First-principles data

Crystal & Symmetry & Case & Method & Electron affinity Eea calculated with a semilocal XC functional [eV] & Semilocal IP [eV] & measured \\
\hline
tungsten(IV) selenide (WSe2) & P63/mmc, no. 194 & (0001) facet & r2SCAN+rVV10 & 3.96 & 4.83 & ionisation energy = 5.3 eV ((0001) face, photoemission); WSe2 (P63/mmc): electron affinity = 4 eV (n-type) \\